Calculated properties

Q: What does DFT-r2SCAN give for HgCdTe₂ (P-4m2)?
A: The logarithmic mean energy of the phonons that couple with 0.1 holes per atom in r2SCAN is 4.6 meV.